Calculated properties

rVV10 run on Hf2SnS6 (C2/m) finished: bulk modulus = 37 GPa
r2SCAN+D3(BJ) run on IBr (Cmcm) (remark: without LO-TO splitting) finished: highest phonon wavenumber at q = 0 (without LO–TO splitting) = 183 cm-1